{"compound": "ordered BeZn0.5Hg0.5S2", "space_group": "P-42m", "system": "(001) in-plane biaxial strain of -1%", "method": "DFT-LDA", "cell volume per atom [Å^3/atom]": 17.2}
{"compound": "AlNb2ZrC2", "space_group": "P6_3/mmc", "method": "HSE", "calculated electronic band gap [eV]": 0.00}
{"compound": "AlZn2Cd4", "space_group": "I4/mmm", "system": "in the unit cell of Au4Zn2Al", "method": "HSE", "average DOS within approximately ±0.2 eV of the Fermi level [states/eV per atom]": 0.296}
{"compound": "TlNaS", "space_group": "P4/nmm", "method": "MACE-MPA-0 (machine-learned potential)", "remark": "doubtful: it includes the strain energy of another functional's geometry", "formation energy per atom [eV per atom]": -0.65}